First-principles data

At the DFT-LDA level, the (111) face of cubic Ti3Ga (Pm-3m) (6.9 Å slab) shows a work function of 4.39 eV. According to LDA (VWN), cubic TmAuSn (F-43m) has a magnetization M of 0.49 μB/atom. According to HSE06+D3(BJ), Te substituting for Se (next to 1 Sn and 2 Ta) in VSn2TaSe8 (P2/m) (1 in 16) (remark: doubtful: the cells may differ in a second way, such as a distortion that only some of them made, so their differences needn't come from the stated change) has a total spin moment per cell of 2.904 μB and a maximum site-projected spin moment of 1.880 μB. According to r²SCAN, the (010) face of orthorhombic Be2CdSe3 (Fdd2) (17.4 Å slab) has a surface energy σ of 0.40 J/m^2. At the r2SCAN+SOC level, Ge_Si (site 3 of 3) in 5H-CaAlSi (substituted fraction x = 1/20) shows an electronic density of states near the Fermi level (within about 0.4 eV) of 0.317 states/eV per atom. According to r²SCAN, the (101) surface of La2Sb (P4/nmm) (8.2 Å film) has an electronic density of states near the Fermi level (within about 0.2 eV) of 1.147 states/eV per atom. At the GGA-PBEsol level, rhombohedral Cr3GaTiSe8 (R3m) (remark: doubtful: the moment doesn't fit the electron count, so bands are partly filled on this k-mesh) shows an electronic density of states near the Fermi level (within about 0.4 eV) of 0.268 states/eV per atom, a spin polarization near the Fermi level of 75.10 % and a maximum site-projected spin moment of 2.752 μB. At the DFT-LDA level, Ir2RhNiAl4 (P4mm) shows an electronic density of states near the Fermi level (within about 0.4 eV) of 0.331 states/eV per atom. According to GGA-PBEsol, a vanadium dopant on a hafnium site in t-HfO2 (substituted fraction x = 1/16) (remark: doubtful: two programs disagree under PBEsol) has a ΔE_sub of 4.04 eV. At the r²SCAN level, monoclinic Ca3MgO12 (C2) shows a ΔHf of -1.50 eV per atom. At the OFR2 level, Sc3PdGaSn (I4/mmm) shows a ΔHf of -0.67 eV per atom. At the GGA-PBEsol level, orthorhombic ScAgTe2O8 (Cmmm) shows a ΔHf of -1.40 eV per atom. According to r2SCAN+rVV10, an ultrathin sheet of tetragonal Ca2FeO3Br (P4/nmm) (2-layer) (remark: not the ground state) has a magnetization M of 0.67 μB/atom. According to HISS, the (100) surface of FePd2Cu (I4/mmm) (7.8 Å film) has a computed band gap of 0.00 eV. At the GGA-PBEsol level, a slab model of the (100) surface of AgCu4Al2 (thickness t ≈ 8 Å (ordered-cell indices), Rh substitution at the outermost Ag sites) shows an average distance from each atom to its closest neighbor of 2.477 Å, a thickness d from the bottommost to the topmost atom of 6.176 Å and a distance from a substituent to the closest unsubstituted atom of the slab of 2.558 Å. At the HSE level, the (001) face of monoclinic MgSnGe2O6 (C2/c) (5.4 Å slab) shows a computed minimum direct energy gap of 4.633 eV. According to r²SCAN, Pt_i^× in tetragonal Mg12PtIn3 (P4/mmm) (supercell size: 32 atoms) has a largest displacement of a host atom of 0.911 Å. According to SevenNet-l3i5 (machine-learned potential), V_La^× in orthorhombic LaAuOS (Cmme) (pure-element reservoirs, 32-atom supercell) has an E_f of 9.37 eV. According to GGA-PBEsol, the (010) face of orthorhombic Cd2ZnS2Te (Imm2) (8.4 Å slab) has a computed minimum direct energy gap of 0.930 eV. At the DFT-LDA level, KSnFI2 (P21/m) (remark: doubtful: it includes the strain energy of another functional's geometry) shows a ΔHf of -1.82 eV per atom. At the PET-OMat-S (machine-learned potential) level, trigonal Ru3Co7Cu4 (P3m1) shows a G_VRH of 82.98 GPa, a Young's modulus (Voigt–Reuss–Hill average) of 216.5 GPa, a stiffness matrix element C11 of 320.9 GPa, a stiffness matrix element C12 of 143.5 GPa, a stiffness matrix element C13 of 106.1 GPa and a stiffness matrix element C33 of 312.4 GPa. At the r²SCAN level, the (100) face of tetragonal CdZn2STe2 (I-4m2) (6.3 Å slab) shows a computed band gap of 1.46 eV. At the GGA-PBEsol level, Cd_Al (site 1 of 3) in monoclinic TiRu6Al5 (C2/m) (substituted fraction x = 1/15) shows an electronic density of states near the Fermi level (within about 0.4 eV) of 0.772 states/eV per atom. According to GGA-PBEsol, the (10-10) face of hexagonal Hf3RhCo2Al3 (P-62m) (17.8 Å slab) has a surface energy σ of 2.38 J/m^2.